{"formula": "tetragonal Nb8Ni2SiSb", "sg": "#89", "xc": "PBE", "density of states within about 0.4 eV of the Fermi energy [states/eV per atom]": 0.877}